Crystal; System; Theory; Remark; in-plane misfit strain from the basal lattice constant (tensile positive) [%]; Film in-plane strain set through cell parameter c (positive in tension) [%]
rutile TiO2 with 1 Mg for Ti and 1 O vacancy in 8 formula units; lowest arrangement found, (110) film clamped to the lattice of RuO2, space group P1; r2SCAN+rVV10; "not checked against measurements; for one orientation of the dopants; the film keeps a shear from its dopants' order"; -2.88; 4.16